1. Ba₂Sr₂P₂O (space group I4/mmm, tetragonal): MACE-MPA-0 (machine-learned potential) E_form -1.58 eV per atom
2. ZrAuCl6 (space group P-1), -2% biaxial strain in the (010) plane: rVV10 lowest zone-centre optic mode frequency (negative when imaginary) 56.64 1/cm
3. K₂ZnSe₂ (space group Immm, orthorhombic): DFT-HSE06 lattice constant a 3.830 angstrom, lattice parameter b 7.764 angstrom, lattice constant c 9.683 angstrom, density 3.478 g/cm³, avg. NN distance rNN 2.903 angstrom, average distance from Zn to its 4 nearest neighbors 2.579 angstrom
4. InAg₂Sb (space group R-3m, rhombohedral): DFT-HSE06 (remark: doubtful: it relaxed to a cell whose proportions differ from the given one's by over 8%) calculated VBM–CBM gap 0.00 eV